α-cristobalite SiO2(101) with 4.9 single silanols per nm², gain peak (mostly the O-H stretch of OH bonded to Si) in the infrared difference spectrum (after less before, reacting groups only, field normal to the surface, 20 cm-1 line width) of the step O-H* + SiMe3(OMe) → O-SiMe2(OMe)* + CH4, 1.6 nm² cell by r2SCAN+rVV10 (remark: not checked against measurements; the product may have lower forms) -> infrared intensity gained (per cell, as that of one line of the same height) 1.9 km/mol
amorphous InGaZnO4 surface carrying 6.9 × 10¹⁴ OH/cm², gain peak (mostly the bend of OH bonded to Ga) in the infrared difference spectrum (after less before, reacting groups only, field normal to the surface, 20 cm-1 line width) of the step O-SnMe3* + H2O → O-SnMe2(OH)* + CH4 (earlier: SnMe4 binds at O-H and loses Me as CH4), 1.2 nm² cell by r2SCAN+rVV10 (remark: not checked against measurements; one small patch, and a learned potential made the glass; the product may have lower forms) -> infrared intensity gained (per cell, as that of one line of the same height) 10 km/mol
otherwise H-covered Si(111), gain peak (mostly the Si-H stretch of SiH bonded to three Si) in the infrared difference spectrum (after less before, reacting groups only, field normal to the surface, 20 cm-1 line width) of the step BH3(g) → BH2* + H* (at two neighbouring top atoms (bare Si and bare Si)), 1.2 nm² cell by r2SCAN+rVV10 (remark: not checked against measurements; the product may have lower forms) -> infrared intensity gained (per cell, as that of one line of the same height) 11 km/mol
clean (0001) surface of ruthenium, gain peak (mostly the antisymmetric deformation of CH3 bonded to N; the highest in wavenumber of 3 such) in the infrared difference spectrum (after less before, reacting groups only, field normal to the surface, 20 cm-1 line width) of the step Hf(NMe2)4 → Hf(NMe2)3* + NMe2*, 1.0 nm² cell by r2SCAN+rVV10 (remark: not checked against measurements; the product may have lower forms) -> infrared intensity gained (per cell, as that of one line of the same height) 5.0 km/mol